Calculated properties

HfTi5N5 (C2/m) was studied in DFT (LDA), where its N(E) within ~0.4 eV of EF equals 0.479 states/eV per atom.
ZrV3Mo2N6 (P3m1) was studied in DFT (r2SCAN), where its N(E) within ~0.4 eV of EF equals 0.516 states/eV per atom.
Within DFT (r2SCAN), a neutral missing Mg atom (v_{Mg}) (next to 12 Mg, 1 Ni and 1 Sr) in SrMg11Ni (C2/m) (supercell size: 52 atoms) is found to have a N(E) within ~0.4 eV of EF of 0.514 states/eV per atom.
A neutral missing Ir atom (v_{Ir}) (site 3 of 3) in Ir5Rh3 (Cmmm) (supercell size: 32 atoms) was studied in v2-sregTM, where its N(E) within ~0.4 eV of EF equals 1.097 states/eV per atom.
Sb substituting for Si in Ir2Si (Pnma) (1 in 8) was studied in r2SCAN+SOC, where its N(E) within ~0.4 eV of EF equals 0.489 states/eV per atom.
PtCoO2 (R-3m) was studied in vdW-DF-cx, where its N(E) within ~0.4 eV of EF equals 0.288 states/eV per atom.
Within DFT-PBEsol, a Ta-on-Ca substitution (Ta_{Ca}) in Ba4SrCa2 (R-3m) (12.5% Ta-doped) is found to have a N(E) within ~0.4 eV of EF of 1.446 states/eV per atom.
Within hybrid DFT (HSE06), LaIr2Ga2 (I4/mmm) is found to have a N(E) within ~0.4 eV of EF of 0.373 states/eV per atom.